r²SCAN+rVV10 predicts that non-crystalline arsenic-tellurium (38 at.% As and 62 at.% Te) (remark: a learned potential made the glass; this method failed its lab check; its conductivities tend to be low) has a Allen-Feldman thermal conductivity at 300 K of 0.138 W/(m K) and a thermal diffusivity at 300 K of 0.113 mm²/s.
r²SCAN+rVV10 gives non-crystalline Li₁₃.₃O₆₀Ge₂₆.₇ (remark: a learned potential made the glass) a harmonic heat capacity (500 K) of 0.720 J/(g K) and a harmonic heat capacity (600 K) of 0.750 J/(g K).
r²SCAN+rVV10 gives amorphous Zr64Si36 oxide (remark: a learned potential made the glass; this method failed its lab check; its conductivities tend to be low) a Allen-Feldman thermal conductivity at 300 K of 0.839 W/(m K) and a thermal diffusivity at 300 K of 0.371 mm²/s.
r²SCAN+rVV10 predicts that amorphous C83Si17 at 2.499 g/cm³ (remark: a learned potential made the glass; this method failed its lab check; its conductivities tend to be low) has a Allen-Feldman thermal conductivity (100 K) of 0.430 W/(m K), a Allen-Feldman thermal conductivity (150 K) of 0.723 W/(m K), a Allen-Feldman thermal conductivity (200 K) of 0.973 W/(m K), a Allen-Feldman thermal conductivity (250 K) of 1.17 W/(m K), a Allen-Feldman thermal conductivity (400 K) of 1.56 W/(m K) and a Allen-Feldman thermal conductivity (500 K) of 1.69 W/(m K).